Simulation summary

r²SCAN+rVV10 predicts that an F atom (bonded to 3 W of the surface) of reacted HF (split into F (on W) and H (on W)) on adsorbate-free W (110) facet (surface coverage 0.88 nm⁻²) (remark: other products may be lower) has a min. F-W bond length (to surface) of 2.11 Å, a length of the longest bond from fluorine to surface tungsten of 2.32 Å and a vertical offset Δz from the highest non-H atom of the pre-adsorption surface of 1.5 Å.